Calculated properties

Q: What does LDA give for Co₂Pd in I4/mmm, tetragonal?
A: The electronic density of states near the Fermi level (within about 0.2 eV) is 0.839 states/eV per atom, the mean Fermi speed is 3.794 10⁵ m/s, the spin polarization near the Fermi level is -59.83 % and the maximum spin magnetic moment on a single atom is 1.733 Bohr magnetons.

Q: What does WC give for a sheet of CaH4ZnO4 (-0.5% biaxial strain in its plane)?
A: The electron affinity (EA) is 1.4 eV.